Compound, Symmetry, Theory, Calculated Eg [eV]
Al2SbTe4, No. 126, HSE06 hybrid DFT, 1.92